Simulation summary

formula, space group, system, method, remark, result
ZrCu2Al, P63/mmc, -, MS0, doubtful: it includes the strain energy of another functional's geometry, E_form -0.45 eV atom⁻¹
ScCaSe2, "P4/mmm, no. 123", -, DFT (PBEsol), -, "product of resistivity and electron mean free path, averaged over directions 17.09 10⁻¹⁶ Ω m²; resistivity–mean free path product in the basal plane 16.68 10⁻¹⁶ Ω m²; (ρλ)_c 17.98 10⁻¹⁶ Ω m²; polycrystalline Poisson's ratio ν (Hill average) 0.235; longitudinal wave velocity of the polycrystalline aggregate 5.279 km s⁻¹; aggregate shear-wave velocity V_S 3.106 km s⁻¹"
Cd4Se3O, "Cm, no. 8", -, DFT (PBEsol), -, cell volume per atom 24.6 Å^3/atom
lutetium fluoride (LuF3), "Pm-3m, no. 221", initialized in Pm-3m symmetry, HSEsol+SOC, -, computed band gap 8.73 eV